At the optB86b-vdW on r²SCAN geometries level, vacancy-mediated Bi diffusion in TiSi (Pnma) (substituting for Si, with an Si vacancy partner, cell setting b < c < a) (remark: not checked against measurements; an upper bound; activation energies built on it missed their lab check) shows a migration energy along [010] of 3.66 eV, an upper bound on the barrier to 3D long-range migration, E_m of 4.24 eV and an E_saddle,max (solute hops) − E_min (solute–vacancy pair) of 0.31 eV. At the HSE06 ΔSCF on r²SCAN+rVV10 geometries level, a C atom (bonded to H and 2 C, and to Ga of the surface) of intact adsorbed acetylacetone (enol) on pristine (010) facet of β-phase Ga2O3 (θ = 0.73 nm⁻²) (remark: its lab check passed, but had no case like this; the surface is metastable, as it has a lower form; at best metastable, as a reacted form is lower; a bond of the surface opens) shows a C 1s BE (vs. E_vac of the adsorbate-free surface, one-point calibration to experiment) of 290.02 eV. According to GGA-PBEsol, Zr migration by the interstitial mechanism in hexagonal La2O3 (P-3m1) (path: the lowest for long-range travel within one plane, charge +2) (remark: a rival form or path lies close; not checked against measurements) has a volume of migration, defined as +∂E_m/∂p of 23.6 Å3. At the r²SCAN level, interstitial Ar in TiC (Fm-3m) (another low site, Ar takes a site of C and pushes that atom out, Ar next to 6 Ti and 13 C, host C displaced off the lattice sites, 0.06 Å from the nearest ideal C site) shows a q_Bader(Ar) of -0.24 e and a QTAIM atomic basin volume of Ar of 14.1 Å3. According to LAK with a full core hole on r²SCAN geometries, an O atom (neighbours Ga at 1.87 Å (which has 4 O), Ga at 1.90 Å (3 O), Zn at 2.05 Å (4 O); 2.06 Å from the defect) at an O vacancy (charge 0; the missing O was bonded to 2 Ga and 1 Zn; nearest metals Ga at 1.4 Å, Zn at 1.9 Å, Ga at 2.0 Å, Ga at 3.3 Å and Ga at 3.4 Å) in amorphous ternary oxide containing gallium and zinc in a mole ratio of 1 to 1 (remark: such values missed their lab check; a learned potential made the glass) has an O K-edge XANES onset shift (same atom, with defect minus without) of -0.68 eV and an O K-edge XAS centroid shift vs. the same atom in the defect-free structure of -0.40 eV. At the r²SCAN ΔSCF on r²SCAN+rVV10 geometries level, a C atom (in a molecule with no bond to the surface; bonded to 3 H and N; one of 8 alike) of intact adsorbed Sn(NMe2)4 on β-Si3N4 (0001) with surface densities of 6.0 nm⁻² for NH2 and 6.0 nm⁻² for NH (θ = 0.67 nm⁻²) (remark: not checked against measurements) shows a ΔBE(C 1s) relative to C bound to 3 H and N in TDMASn vapor of -0.49 eV, an initial-state component of the C 1s chemical shift with respect to C with one N and 3 H neighbours in tetrakis(dimethylamido)tin(IV) vapour of 0.26 eV and a ΔE_FS(C 1s) relative to C bonded to 3 H and N in gaseous Sn(NMe2)4 of -0.75 eV. According to RPBE on r²SCAN geometries, Li on Mo's site in MoC (P-6m2) (rich limits set by the pure elements or spontaneous vacancies, ignoring other compounds) (remark: not checked against measurements) has a Li impurity formation energy in the Mo-rich limit, referenced to bulk Li of 3.56 eV and a Li impurity formation energy in the C-rich limit, referenced to bulk Li of 3.19 eV. According to PBEsol on r²SCAN+rVV10 geometries, the short-circuited Mo(110)/Pca2_1-HfO2(001)/Mo(110) heterostructure (10-cation-layer film, bcc-Mo strained to the film lattice, abrupt monodomain model, polarization referenced to the cubic fluorite phase) (remark: the same calculation in r2SCAN+rVV10 missed its lab check; includes any change in the interface's bonding) has a ferroelectric modulation of the electron barrier height (polarisation away from minus towards the electrode) of -0.42 eV. According to rev-vdW-DF2, COOH adsorbed on the Mo(321) surface precovered with 10.8 × 10^14 F atoms/cm² (cell cross-section 1.11 nm^2) (remark: the layer rearranges into a higher form than its reference, and a lower one may exist) has a net Bader charge of the adsorbate of -0.65 e, a work function change upon adsorption, ΔΦ of 0.26 eV and a highest harmonic vibrational frequency of the adsorbate of 3436 cm-1. At the LDA level, a bilayer of GaSe-type Ga2SSe (S-Ga-Ga-Se from the bottom) on GaS in AbbA BccB stacking (stacking sequence read from the bottom up, capital letters denote anions, lattice-matched by strain) (remark: not checked against measurements) shows an energy of the valence band top measured from the vacuum level above of -5.807 eV and a CBM vs. vacuum (top surface) of -3.965 eV. At the r²SCAN on r²SCAN+rVV10 geometries level, a surface Rh atom (bonded to 9 Rh, and to Cl of the adsorbate; 0.1 Å above the adsorbate-free surface's top heavy atom; one of 2 alike) beside intact adsorbed GaCl3 on bare Rh(111) (coverage 1.01 per nm²) (remark: at best metastable, as a reacted form is lower) shows a Bader atomic charge q(Rh) in the electronic ground state of 0.09 e and a Bader charge of Rh with the core hole (hole charge included) of -0.04 e. At the r²SCAN level, an O atom (bonded to 1 In and 2 Ga; 2.44 Å from the defect) at an O vacancy holding one H (charge +1; as H on metal; the missing O was bonded to 2 Ga and 1 Zn; nearest metals Ga at 1.7 Å, Ga at 2.2 Å, Zn at 2.7 Å, Ga at 2.9 Å and Ga at 3.5 Å) in amorphous indium gallium zinc oxide with an atomic ratio of In:Ga:Zn = 1:4:1 (remark: not checked against measurements; a learned potential made the glass; without the cell's charged background, about 0.2 eV higher per unit of positive charge; with the core hole its sign may differ) shows an O 1s XPS binding energy shift (initial-state approximation) referenced to the mean of all O sites in the defect-free film of 0.38 eV and an O 1s BE shift (initial state only, same atom, defective minus pristine) of 0.58 eV. At the DD-PBE0 on HSE06 geometries level, an Ag–N defect pair (Ag_Zn–N_O) in B4 ZnO (charge +3, spin 1/2, about Cs symmetry, nucleus: Ag with 2 O at 2.00 Å and 1 N at 2.04 Å, part of the defect, 2.04 Å from the atom with the most spin) shows a Voronoi atomic spin population ρ of -0.095 electrons. According to r²SCAN + Kubo-Greenwood on PBEsol geometries, randomly placed F atoms on Co sites in CoSi2 (Fm-3m) (2.9 per 100 lattice sites, or 9% of the Co sites, atoms at rest, averaged over directions) (remark: many defects may have changed form on relaxing; not fully relaxed) has a residual resistivity ρ_0 of 74.0 μΩ-cm and a residual resistivity per unit defect concentration of 26 μΩ cm per % of sites. At the ωB97X-D3(BJ) level, gaseous LaCl2(OtBu) (name: (tert-butoxo)dichlorolanthanum) shows a distance from central La to ligand Cl of 2.626 angstrom, a distance between the lanthanum and oxygen atoms of 2.127 angstrom, a Cl–La–Cl valence angle of 121 °, a minimum Cl-La-O angle of 114 ° and a maximum bond angle θ(Cl-La-O) of 115 °. According to LAK ΔSCF on r²SCAN geometries, an O atom (neighbours Ga at 1.81 Å (which has 4 O), Ga at 1.83 Å (4 O), Zn at 1.93 Å (4 O); 2.66 Å from the defect) at interstitial H (charge -1; as H on metal; nearest metals In at 1.8 Å, In at 2.2 Å, Ga at 2.7 Å, Zn at 2.8 Å and Ga at 2.9 Å) in amorphous indium gallium zinc oxide with an atomic ratio of In:Ga:Zn = 2:1:2 (remark: not checked against measurements; a learned potential made the glass; usually not the lowest form at this charge; without the cell's charged background, about 0.2 eV higher per unit of positive charge) has an oxygen 1s core-level binding energy minus its mean value in the film without defects of 0.29 eV. According to DD-r²SCAN, Ti-site Pt (Pt_Ti) in rutile (TiO2) (total magnetic moment 0 μB for q = 0 and 1 μB for q = -1) (remark: depends on the cell's size; the host also self-traps holes; such values missed their lab check) has a free-to-bound emission linewidth at 0 K (hole capture in charge state -1) of 0.50 eV. According to rev-vdW-DF2, the reaction SiH2I2* → SiHI2* + H* on Mo/Si-terminated tetragonal MoSi2(110) (remark: not checked against measurements) has a reaction energy at infinite separation of the adsorbed species of 0.00 eV. At the rev-vdW-DF2 level, C adatom on Ir(111) precovered with 3.9 N atoms per nm² (cell cross-section 1.03 nm^2) shows a net Bader charge of the adsorbate of -0.44 e, a work function change upon adsorption, ΔΦ of 0.12 eV and a highest harmonic vibrational frequency of the adsorbate of 608 cm-1. At the r²SCAN+rVV10 on rescaled rev-vdW-DF2 geometries level, inward diffusion of N at the Si-terminated C54-TiSi2(111) surface (axes a < b < c, the most weakly bound atom of an adsorbed layer of 4.4 N atoms/nm² (3 per cell), with the others left on the surface, from its most stable site up to 2.15 Å deep to that 2.15 to 4.3 Å deep) (remark: not checked against measurements; the clean surface is partly reconstructed; a lower route may have been missed; not the effective barrier, as the route passes a lower minimum that would trap the atom) shows a transition-state energy relative to the initial state, excluding zero-point energy of 1.46 eV. According to G0W0@ωB97X-D3(BJ)//ωB97X-D3(BJ), gaseous MoO2Cl(OiPr) (name: chloro(isopropoxo)dioxomolybdenum) (remark: not checked against measurements) has a binding energy of occupied level 13 counted down from the HOMO, degenerate levels counted once of 14.9 eV, a binding energy of occupied level 14 counted down from the HOMO, degenerate levels counted once of 15.8 eV, a binding energy of occupied level 15 counted down from the HOMO, degenerate levels counted once of 16.5 eV, a binding energy of occupied level 16 counted down from the HOMO, degenerate levels counted once of 17.3 eV, a binding energy of occupied level 17 counted down from the HOMO, degenerate levels counted once of 20.3 eV and a binding energy of occupied level 18 counted down from the HOMO, degenerate levels counted once of 23.3 eV. At the LAK on r²SCAN geometries level, an O atom (bonded to 2 Ga and 1 Zn at 1.85 to 1.95 Å) in amorphous ternary oxide containing gallium and zinc in a mole ratio of 2 to 1 (melt-quench model no. 4, without defects) (remark: such values missed their lab check; a learned potential made the glass) shows a C_Q (e²qQ/h) of ¹⁷O of 5.48 MHz. At the RPBE on rescaled r²SCAN geometries level, a free-standing 0.7 nm thick (110) film of Nb (Im-3m) (slab of 3 atomic layers, ordered O adlayer (6.4 atoms/nm²) on the top surface) (remark: this method missed its lab check on elements' work functions) shows an average work function of the top and bottom surfaces of 4.51 eV. At the HSE06 level, an O vacancy with added H near the interface of amorphous SiO2 on amorphous InGaZnO4 (model 2) (0.4 Å into the amorphous SiO2 from interface 1) (remark: one site in one model; not checked against measurements) shows a dissociation energy for release of a free H atom, defect charge q = -1 in both initial and final states of 2.78 eV.